DFT results

Calculations on BCY [No. 63] with r2SCAN yield an atomic volume of 13.0 Å^3/atom.
With rev-vdW-DF2, we obtain for Ag8BrCl [No. 129] an atomic volume of 20.1 Å^3/atom.